Compound & Symmetry & Case & Method & Theoretical band gap [eV] \\
\hline
Al3Co4Si & R3 & sheared by +1.8% between the [1-100] and [0001] axes & hybrid DFT (HSE06) & 0.00 \\
AlC2V4Zn & P-6m2 & +3% axial strain along [1-100] at fixed cross-section & HISS & 0.00 \\
Nb2Ni & Fmmm & - & hybrid DFT (HSE06) & 0.00 \\
AgAuLa2Mg4 & Pm & - & DFT (r2SCAN) & 0.00 \\